GaBeBSe₄ [I4̄] by a fit to the RPA's screening (on r²SCAN's bands) → inverse range of the screening 1.26 Å⁻¹
Mo₂VCa₂Rb₃O₁₂ [C2/c] by a fit to the RPA's screening (on r²SCAN's bands) → inverse range of the screening 1.29 Å⁻¹
NH₄In₄I₅ [P4̄] by a fit to the RPA's screening (on r²SCAN's bands) → inverse range of the screening 1.12 Å⁻¹
Al₂BeGeN₄ [Pmn2₁] by a fit to the RPA's screening (on r²SCAN's bands) → inverse range of the screening 1.41 Å⁻¹